Calculated properties

Compound & Symmetry & Theory & ε′(633 nm) & Absorptive part ε$_2$ of the complex permittivity for 633 nm light \\
\hline
Ti3NbIn2 & P4/mmm & DFT-r2SCAN & 2.5 & 22 \\
La2Ni2ZnGa3 & Cmmm & DFT-r2SCAN & -1.8 & 16 \\
orthorhombic La$_3$PtSe$_2$ & #71 & r2SCAN+rVV10 & 2.5 & 5.1 \\
rhombohedral Nb$_2$AuC & #160 & DFT-r2SCAN & -0.21 & 21 \\
monoclinic MgHf$_2$Au$_6$ & #12 & DFT-r2SCAN & 4.1 & 17 \\
Sc8RuAg2 & C2/m & DFT-r2SCAN & 1.9 & 17 \\
rhombohedral GeAs (germanium arsenide) & #160 & r2SCAN+rVV10 & 18 & 1.6 \\
tetragonal Pd$_3$Pt$_5$ & #123 & DFT-r2SCAN & -24 & 21 \\